DFT results

Within DFT-PBE, Ga2AlSbAs2 (P3m1) (-2% uniaxial strain along [11-20]) is found to have an E(ε) − E(0) of 2.613 meV atom⁻¹ and an axial stress under uniaxial loading (tensile positive) of -1.738 GPa. Within MACE-MPA-0 (machine-learned potential), BaSrHf2O6 (Fm-3m) (-0.8% biaxial strain in the (110) plane) is found to have an E(ε) − E(0) of 1.892 meV atom⁻¹ and a mean in-plane stress σ∥ (positive = tensile) of -2.644 GPa. Within SevenNet-l3i5 (machine-learned potential), TaWC2 (P4/mmm) (-1.2% biaxial strain in the (001) plane) is found to have an E(ε) − E(0) of 6.405 meV atom⁻¹ and a mean in-plane stress σ∥ (positive = tensile) of -8.150 GPa. ScAlO3 (R3) (-1.5% biaxial strain in the (0001) plane) was studied in rigid-ion Morse (force field), where its E(ε) − E(0) equals 6.561 meV atom⁻¹ and its mean in-plane stress σ∥ (positive = tensile) equals -7.048 GPa. In2GaAlO6 (P-6m2) (+1.6% uniaxial strain along [0001], other dimensions held) was studied in MACE-MPA-0+D3(BJ) (machine-learned potential), where its E(ε) − E(0) equals 2.520 meV atom⁻¹ and its axial stress under uniaxial loading (tensile positive) equals 4.341 GPa. Within PET-OMat-S (machine-learned potential), an ultrathin sheet of TbLaTe6 (+0.8% biaxial strain in its plane) is found to have an E(ε) − E(0) of 1.637 meV atom⁻¹ and an average in-plane stress (tensile positive) of 1.321 N/m. KBiHf2O6 (Amm2) (+0.75% biaxial strain in the (100) plane) was studied in PET-OMat-S (machine-learned potential), where its E(ε) − E(0) equals 1.283 meV atom⁻¹ and its mean in-plane stress σ∥ (positive = tensile) equals 1.842 GPa. Within DFT-PBEsol, an ultrathin sheet of BiSbTe3 (-0.75% biaxial strain in its plane) is found to have an E(ε) − E(0) of 0.868 meV atom⁻¹ and an average in-plane stress (tensile positive) of -0.572 N/m. Within PET-MAD-S 1.6 (machine-learned potential), ordered Ge0.25Si0.75O2 (P2/m) (+1% uniaxial strain along [100]) is found to have an E(ε) − E(0) of 0.743 meV atom⁻¹ and an axial stress under uniaxial loading (tensile positive) of 2.904 GPa. Within PET-OMat-S (machine-learned potential), Au2PbS3 (Cc) (+1% uniaxial strain along [010]) (remark: doubtful) is found to have an E(ε) − E(0) of 0.087 meV atom⁻¹ and an axial stress under uniaxial loading (tensile positive) of 0.079 GPa. Within DFT-PBEsol, NbRuCoAl (P4mm) (-2.4% biaxial strain in the (001) plane) (remark: doubtful) is found to have an E(ε) − E(0) of 16.09 meV atom⁻¹. InGaAl2O6 (Cm) (-0.5% uniaxial strain along [100]) was studied in DFT-PBE, where its E(ε) − E(0) equals 0.107 meV atom⁻¹ and its axial stress under uniaxial loading (tensile positive) equals -0.436 GPa. Within DFT-PBE, YLuO3 (R3c) (+0.75% uniaxial strain along [11-20]) (remark: doubtful: it includes the strain energy of another functional's geometry) is found to have an E(ε) − E(0) of -0.305 meV atom⁻¹. Within DFT-PBE, YSc2InN4 (Pmm2) (+2.4% biaxial strain in the (001) plane) is found to have an E(ε) − E(0) of 16.23 meV atom⁻¹ and a mean in-plane stress σ∥ (positive = tensile) of 8.652 GPa. Within PET-OMAD-S (machine-learned potential), In4S5Se (C2) (+0.5% uniaxial strain along [100]) is found to have an E(ε) − E(0) of 0.126 meV atom⁻¹ and an axial stress under uniaxial loading (tensile positive) of 0.353 GPa. Within PET-OMAD-S (machine-learned potential), anatase (TiO2) (-1% uniaxial strain along [001]) is found to have an E(ε) − E(0) of 0.390 meV atom⁻¹ and an axial stress under uniaxial loading (tensile positive) of -1.106 GPa.